Computed values

Sr2NbZrO6 (space group P4/mmm), P = 15 GPa by LAK -> mean density of states in a window of roughly ±0.2 eV centred on E_F 0.202 states/eV per atom
CaMnAsBr (space group Pmm2) by DFT-HSE06 (remark: not the ground state) -> highest spin moment of any atom 4.533 Bohr magnetons
AlGa2As3 (space group P3m1) by DFT (LDA) -> bulk modulus 74 GPa
Sn2ZrTiO6 (space group Amm2) by DFT-PBE -> lowest optical-branch frequency at the BZ center (negative for an imaginary mode) -74.76 cm^-1, mean clamped-ion dielectric constant 6.107, long-wavelength refractive index n_∞ averaged over polarisation directions 2.471
GaAsP2Se6 (space group P21) by DFT (LDA) (remark: doubtful: it includes the strain energy of another functional's geometry) -> E_form -0.1 eV/atom
GeSi5C5Sn (space group P3m1) by PET-OMat-S (machine-learned potential) (remark: doubtful: it includes the strain energy of another functional's geometry) -> E_form -0.1 eV/atom
CrN (space group I4/mmm), -2.4% uniaxial strain along [110], other dimensions held by SevenNet-l3i5 (machine-learned potential) -> energy difference ΔE with respect to the unstrained lattice 3.159 meV atom⁻¹, uniaxial normal stress (compression negative) -5.026 GPa
Hf2ZrSiO8 (space group I-4m2), biaxial ε_∥ = -1.5%, (001) plane by DFT-PBEsol -> a-axis lattice constant 6.622 angstrom, length of lattice vector c 6.449 angstrom, D_calc 7.096 g/cm3, average nearest-neighbor distance 1.833 angstrom, smallest first-neighbour distance of oxygen 1.653 angstrom, out-of-plane strain normal to (001) 1.046 %